First-principles data

According to HSE06 hybrid DFT, a Li interstitial defect (Li_i) in bixbyite In2O3 (with the pure elements as reservoirs) (remark: a lower state may be missing; not checked against measurements) has an E_form (EF at midgap) of -2.41 eV, a q minimizing the formation energy E_f(q) at EF = Eg/2 above the VBM of 1 e and a defect formation energy ΔHD,q (q = +1, EF = EV) of -3.71 eV.

At the HSE06 on r2SCAN geometries level, a Ga atom (neighbours O at 1.81, 1.83, 1.84 and 2.02 Å; nearest metal Ga at 2.88 Å; 4.67 Å from the defect) at an O vacancy holding one H (charge 0; as H on metal; the missing O was bonded to 3 Ga; nearest metals Ga at 1.8 Å, Ga at 2.0 Å, Ga at 2.6 Å, Ga at 2.7 Å and Ga at 3.0 Å) in Ga2O3 with an amorphous structure (remark: a learned potential made the glass; it may ionize in a larger cell; this form is never the stable one in HSE06) shows a local s spin magnetization inside the PAW sphere of 0.009 electrons, a p component of the local spin magnetization in the PAW sphere of 0.009 electrons and a d-projected spin population within the atomic PAW sphere of 0.004 electrons.